Calculated properties

| Crystal | Symmetry | Case | Method | Result |
|---|---|---|---|---|
| CrMnAs2 | Pmn21 | -0.5% biaxial strain in the (100) plane | DFT (PBEsol) | magnetization M 0.7 μ_B/atom |
| Mg1 Pd3 Y2 | P4/mmm | - | PET-OMat-S (machine-learned potential) | single-crystal elastic constant C44 32.72 GPa; Poisson's ratio νH in the Hill approximation 0.336; polycrystalline longitudinal sound velocity 4.222 km s⁻¹; polycrystalline transverse sound velocity 2.099 km s⁻¹; Debye temperature ΘD from the average sound velocity 258.4 K |